At the HSE06+D3(BJ) level, TaNbWVS8 in Pmm2 (remark: doubtful: it includes the strain energy of another functional's geometry) shows a mixing enthalpy with respect to Pmm2 Ta$_2$WVS$_8$ and Pmm2 Nb$_2$WVS$_8$ of -3.869 meV/atom.